DFT results

Nb5TiC3 (R3) was studied in PBEsol, where its computed energy band gap equals 0.0 eV.